DFT results

half-Heusler MgAuSn (211) by r²SCAN -> E_surf 0.96 J/m^2
Sr1 Te2 Tl2 (0001) in No. 166 by r2SCAN+rVV10 -> E_surf 0.22 J/m^2
Cl6 Sn1 Ti1 (10-14) in No. 146 by r2SCAN+rVV10 -> E_surf 0.28 J/m^2
Al7 N8 Sc1 (001) in No. 8 by r²SCAN -> E_surf 2.05 J/m^2
LiFePtO4 in Imma, (001) surface by r²SCAN (remark: may be polar) -> E_surf 1.32 J/m^2
Pb3 Ti5 (001) in No. 63 by r²SCAN -> E_surf 1.00 J/m^2
Ba8CuZnGa2N8 in C2/m, (11-2) surface by r2SCAN+rVV10 -> E_surf 0.67 J/m^2
B1 Ta1 (001) in No. 141 by r²SCAN -> E_surf 3.29 J/m^2